Calculated properties

GAM run on Sr2PbSnO6 [P21/c, monoclinic] finished: formation energy per atom = -1.74 eV atom⁻¹
BEEF-vdW run on HfPdCuSn2 [I-4m2, tetragonal] finished: formation energy per atom = -0.06 eV atom⁻¹
PET-MAD-S 1.6 (machine-learned potential) run on Ba2SrPbTe4 [P2/m] finished: formation energy per atom = -1.71 eV atom⁻¹
TM run on Li2ZrF6 [P-31m, trigonal] finished: formation energy per atom = -3.51 eV atom⁻¹
PET-OMAD-S (machine-learned potential) run on TiSTe [P63mc] (remark: doubtful: it includes the strain energy of another functional's geometry) finished: formation energy per atom = -1.04 eV atom⁻¹
rVV10 run on HfVS2Te2 [P-3m1, trigonal] finished: formation energy per atom = -0.74 eV atom⁻¹
DFT (PBEsol) run on GaB2NP2 [P3m1, trigonal] finished: formation energy per atom = -0.48 eV atom⁻¹
hybrid DFT (HSE06) run on BeZnGe2N4 [I-4, tetragonal] finished: formation energy per atom = -0.42 eV atom⁻¹